DFT results

Task: estimate the PBEsol result for TlCrTe2 (P4/mmm).
Answer: net magnetization 1.05 Bohr magnetons per atom

Task: estimate the PBE result for SnSi6C7 (R3m) (under uniaxial strain of -1.2% in the [0001] direction).
Answer: calculated E_g^dir 2.196 eV

Q: What does PBEsol give for InGa5N6 (Cm) (under uniaxial strain of +3% in the [001] direction)?
A: The calculated E_g^dir is 0.970 eV.

Q: What does rev-vdW-DF2 give for BN (P6_3/mmc) (NiAs-type before relaxation)?
A: The energy difference ΔE with respect to the P63/mmc phase is 1763 meV per atom.